First-principles data

With DFT-r2SCAN, we obtain for AlO4Ta in Cmmm a lowest optical phonon frequency at Γ (imaginary shown as negative) of 109.3 cm^-1.
Calculations on GaAlAsSb in P3m1 with PBE+D3 yield a lowest optical phonon frequency at Γ (imaginary shown as negative) of 46.71 cm^-1.
With MACE-MPA-0 (machine-learned potential), we obtain for O6RuSr2Zr in C2/m a lowest optical phonon frequency at Γ (imaginary shown as negative) of 60.42 cm^-1.
Calculations on ordered Sc0.5In0.5N in R-3m (at 4 GPa) with DFT-PBE yield a lowest optical phonon frequency at Γ (imaginary shown as negative) of 132.6 cm^-1.
Calculations on Pb5S5SeZn in P2 with PET-OMAD-S (machine-learned potential) yield a lowest optical phonon frequency at Γ (imaginary shown as negative) of -27.74 cm^-1.
With DFT-r2SCAN, we obtain for ordered Ge0.5Si2.5N4 in Pm (-2.4% biaxial strain in the (100) plane) a lowest optical phonon frequency at Γ (imaginary shown as negative) of 158.4 cm^-1, a mean electronic dielectric constant ε∞ of 4.083 and a zero-frequency electronic refractive index (directional average) of 2.021.
With DFT-PBE, we obtain for hexagonal-diamond Ge in P6_3/mmc a lowest optical phonon frequency at Γ (imaginary shown as negative) of 52.97 cm^-1.
With PET-OMat-S (machine-learned potential), we obtain for Al2IrRh in P4/mmm a lowest optical phonon frequency at Γ (imaginary shown as negative) of 119.0 cm^-1.
Calculations on InNa7O4 in P2/m with MACE-MPA-0 (machine-learned potential) (remark: doubtful: it relaxed to a cell whose proportions differ from the given one's by over 8%) yield a lowest optical phonon frequency at Γ (imaginary shown as negative) of -115.3 cm^-1.
With PET-MAD-S 1.6 (machine-learned potential), we obtain for Al3As2Sb in I-4m2 a lowest optical phonon frequency at Γ (imaginary shown as negative) of 74.91 cm^-1.
With MACE-MPA-0 (machine-learned potential), we obtain for Au2HfO4Pb in P-3m1 a lowest optical phonon frequency at Γ (imaginary shown as negative) of -30.77 cm^-1.
Calculations on marcasite-type FeSe2 (+2% biaxial strain in the (010) plane, other dimensions held) with LDA+U yield a lowest optical phonon frequency at Γ (imaginary shown as negative) of 141.7 cm^-1.